Calculated properties

Within LDA, CdI2-type MnI2 (remark: in its own antiferromagnetic order) is found to have a total magnetic moment per atom of 0.0 Bohr magnetons per atom.